Calculations on the (100) surface of CaRh2O4 (Pnma) with r²SCAN yield an ionization energy of 2.4 eV.

With Boltzmann equation in r²SCAN+rVV10, we obtain for rhombohedral Sn2O3 (ditin trioxide) (#148) (remark: relaxed again to a c axis 11% shorter than its try's) an off-diagonal share of the lattice thermal conductivity at 300 K from r2SCAN Boltzmann transport of 1.00 % and an average frequency-normalised phonon linewidth at 300 K (Boltzmann transport, r2SCAN) of 1.10 %.

Calculations on orthorhombic CdBeS2 (#33) with an optimally tuned hybrid (PBE-based) yield a tuned percentage of short-range HF exchange of 32.2 % and a spread of the Wannier function used for tuning of 2.54 Å².

With r²SCAN, we obtain for the (100) surface of monoclinic Na3BP2 (#14) (remark: perhaps lowered by a distortion) a surface energy of 0.4 J/m².

With r²SCAN+rVV10, we obtain for cubic GdRuGa3 (#221) a modulus of elasticity in shear of 68 GPa and a Young's modulus of elasticity of 173 GPa.

With r²SCAN, we obtain for tetragonal LiMgBN2 (#119) a heat of formation of -1.1 eV per atom.

With HSE06, we obtain for G-lanthanum pyrosilicate (#14) a calculated smallest direct gap of 6.94 eV.

Calculations on Fe7Si4O16 (P21/c) with a symmetry test for piezoelectricity yield a maximum electromechanical coupling coefficient k_t² of 0.0 %, a largest d33 over all crystal orientations of 0.0 pC/N, an absolute c-axis piezoelectric strain coefficient d33 of 0.0 pC/N, a maximum longitudinal piezoelectric constant e33 of 0.00 C m⁻², a max. clamped-film piezoelectric constant e31,f of 0.00 C m⁻² and a g33,max of 0.0 mV m/N.

Calculations on tetragonal Cs2KTa(O2)4 (#121) with crystal optics for second-harmonic generation (r²SCAN's bands, shifted to HSE06's gap) yield a Δn at 1064 nm of 0.005.

With r²SCAN+U, we obtain for orthorhombic BaCr2O6 (#63) a volume per atom of 14 Å³ per atom.

With Ziman's formula (on r²SCAN's electron-phonon coupling, with PBEsol's spin-orbit correction), we obtain for NaAuGe (Pnma) (spin-orbit: if heavy) a phonon-limited TCR at 300 K (r2SCAN, including any SOC correction) of 0.346 % per K.

Calculations on olivine-type cadmium orthogermanate with HSE06 yield a calculated smallest direct gap of 2.84 eV.

With HSE06, we obtain for orthorhombic Sr3MgGeN4 (#52) a κ_lat (a axis, 300 K, HSE06 BTE) of 3.74 W/m-K, a κ_lat along the b axis at 300 K from the phonon Boltzmann equation in HSE06 of 3.95 W/m-K, a c-axis lattice thermal conductivity at 300 K from the Boltzmann transport equation with HSE06 of 3.02 W/m-K, a phonon mean free path at which the normalized cumulative κL reaches 0.5 (BTE with HSE06, T = 300 K) of 33.3 nm, an average isotopically pure lattice thermal conductivity at 300 K (BTE, HSE06) of 3.65 W/m-K and a relative contribution of four-phonon processes to the scattering of heat-carrying modes at 300 K, from the Boltzmann transport equation with HSE06 of 4.6 %.

With Boltzmann equation in r²SCAN, we obtain for trigonal La3Ga5SiO14 (LGS) (#143) an average frequency-normalised phonon linewidth at 300 K (Boltzmann transport, r2SCAN) of 9.13 %.

With r²SCAN+rVV10, we obtain for the (201) surface of P2H (C2/m) a surface energy of 0.2 J/m².

Calculations on the (211) surface of CuInSnS4 (Imma) with r²SCAN+rVV10 yield a surface energy of 0.7 J/m².

Calculations on the (100) surface of AgHgAsO4 (Cmcm) with r²SCAN (remark: perhaps lowered by a distortion) yield a surface energy of 0.4 J/m².

With r²SCAN+D4, we obtain for orthorhombic Nb2AsS10 (#18) a net magnetization of 0.0 Bohr magnetons per atom.

Calculations on the (021) surface of monoclinic CaMn3Al9 (#12) with r²SCAN yield a surface energy of 1.2 J/m².

Calculations on α-La2W2O9 with r²SCANh yield an ion-clamped dielectric constant of 4.32, a frequency of the softest optical mode at the Brillouin-zone center of 64 cm⁻¹ and a max. Gamma-point phonon frequency (incl. LO/TO splitting) of 939 cm⁻¹.

Calculations on tetragonal Tc2Al (#139) with r²SCAN yield a net magnetization of 0.0 Bohr magnetons per atom.

With r²SCAN with the coupling to phonons, we obtain for tetragonal Sr2Pd4As3 (#119) a linear specific heat coefficient γel (r2SCAN, incl. any SOC correction) of 11.05 mJ/(mol K²).

With r²SCAN, we obtain for triclinic CuCd3InS5 (#1) a net magnetization of 0.0 Bohr magnetons per atom.

With r²SCAN, we obtain for tetragonal NbCuGe (#129) an avg. imaginary dielectric constant from band-to-band transitions (800–2500 nm) of 40.5, a volume-normalized absorption cross-section of a small spherical particle in water, averaged over λ = 700–1350 nm of 4.55 μm² per μm³ and a volume-normalized absorption cross-section of a small spherical particle in water, averaged over λ = 400–700 nm of 12.3 μm² per μm³.

With PBEsol, with independent particles, we obtain for cubic ScCu4Hg (#216) (gap: HSE06, wavelength: 365, period: 100, width: 30, height: 150) a film RI at 365 nm of 2.13 and a film extinction coefficient at 365 nm of 2.63.

With the Boltzmann equation for a metal (r²SCAN, scaled by Ziman's formula, with PBEsol's spin-orbit correction), we obtain for orthorhombic Sc3HfN4 (#65) a Ziman resistivity ρe-ph at T = 77 K (r²SCAN plus SOC correction, if any) of 0.43 μΩ·cm.

Calculations on orthorhombic RbPO3 (rubidium polyphosphate) (#62) with the Bethe-Salpeter equation (on r²SCAN's bands) yield a S1 exciton binding energy (BSE) of 1.334 eV, an exciton singlet–triplet splitting of 248.3 meV, a f_osc (first bright exciton, optimal polarization) of 0.7 per nm³, a total oscillator strength f_tot of the first bright exciton of 0.24 per nm³, an energy difference ΔE between the first non-dark singlet state and the lowest singlet state of 0.000 meV and a first bright exciton energy above S1 of 0.000 meV.

With r²SCAN+rVV10, we obtain for cubic Si(CN2)2 (silicon dicarbodiimide) (#224) a volume per atom of 21 Å³ per atom.

With anisotropic Eliashberg theory in r²SCAN, we obtain for rhombohedral Zr3TiN4 (#166) an anisotropic Eliashberg Tc with the r2SCAN functional (incl. SOC correction, if any) of 13.7 K.

With r²SCAN, we obtain for orthorhombic Nb4BeC2 (#63) a volume per atom of 13 Å³ per atom.

With r²SCAN, harmonic, we obtain for rhombohedral Sc6TeO12 (#148) a lowest Γ-point optical phonon frequency (r2SCAN, negative if imaginary) of 154 cm⁻¹, a highest optical phonon frequency at the Gamma point calculated with r2SCAN without LO/TO splitting of 756 cm⁻¹, a lowest cell-doubling phonon frequency (r2SCAN, negative if imaginary) of 81 cm⁻¹, a wavenumber of the largest imaginary mode at the r²SCAN level (written as negative, 0 if absent) of 0 cm⁻¹, a highest phonon frequency calculated with r2SCAN of 767 cm⁻¹ and an avg. phonon freq. (DFT, r2SCAN) of 387 cm⁻¹.

With HSE06, we obtain for HoAl3(BO3)4 (R32) (remark: 4f moments left out) a net magnetization of 0.0 Bohr magnetons per atom.